Computed values

A-site-ordered perovskite Fe4Cu3TbO12, absolute temperature 300 K
functional: r2SCAN+U
50% quantile of the κ_L-weighted phonon frequency distribution: 63 cm^-1
90% quantile of the κ_L-weighted phonon frequency distribution: 278 cm^-1

SrTeSe2 [Pmn21]
functional: r2SCAN+rVV10 and r2SCAN
electron polaron mass: 0.61 m_e